Calculations on a (010)-oriented surface of AlCs₆Sb₃ (P2₁/m) (9.7 Å thin film) with r2SCAN+rVV10 (remark: doubtful: it includes the strain energy of another functional's geometry) yield a surface energy per unit area of 0.36 J m⁻².

With r2SCAN+SOC, we obtain for a (100)-oriented surface of Al₂GaP₂Sb (I4̄m2) (6.0 Å thin film) a surface energy per unit area of 0.83 J m⁻².

Calculations on a (001)-oriented surface of RhCa₂N₂ (I4/mmm) (6.1 Å thin film) with DFT-LDA (remark: doubtful: it includes the strain energy of another functional's geometry) yield a surface energy per unit area of 1.04 J m⁻².

Calculations on a (101̄0)-oriented surface of CdPbSe₂ (P6₃mc) (11.0 Å thin film) with r2SCAN meta-GGA yield a surface energy per unit area of 0.19 J m⁻².

With PET-OMAD-S (machine-learned potential), we obtain for a (010)-oriented surface of CdCu₂GeS₃Se (Cm) (7.8 Å thin film) a surface energy per unit area of 0.58 J m⁻².

With DFT (PBEsol), we obtain for a (0001)-oriented surface of Co₉NbTa₂ (R3̄m) (6.2 Å thin film) a surface energy per unit area of 3.00 J m⁻².

Calculations on a (110)-oriented surface of Al₃AgCo₂ (P4/mmm) (4.0 Å thin film) with HSE06 hybrid DFT (remark: doubtful: it includes the strain energy of another functional's geometry) yield a surface energy per unit area of 1.34 J m⁻².

With HISS, we obtain for a (010)-oriented surface of Co₃IrRu (Imm2) (7.1 Å thin film) (remark: doubtful: it includes the strain energy of another functional's geometry) a surface energy per unit area of 1.26 J m⁻².